[DFT (r2SCAN)] La3MnFeS7 (P63): largest local moment = 4.23 μ_B, saturation magnetization = 0.00 T, energy gain of the FM state over the most stable alternative spin configuration = -75 meV per magnetic atom
[r²SCAN+rVV10] ordered Mg0.5Hg0.5S (Pmn21): shear modulus G = 17 GPa, Young's modulus (Y) = 46 GPa